Computed values

F/SiO2(0001) (α-quartz, F coverage 9.7 nm⁻²), etch step (*O)SiF3 + H2O(g) → *OH + SiF3(OH)(g) (H2O breaking the last Si-O back bond; once the site has reacted with 1 HF), periodic slab with a lateral area of 1.44 nm² by HSE06-D3(BJ)//r²SCAN+rVV10 (remark: r2SCAN+rVV10 missed its lab check on barriers) -> activation barrier (from the adsorbed state) 1.17 eV, transition-state energy (relative to the separated reactants) 0.89 eV, reverse barrier (from the adsorbed products) 1.19 eV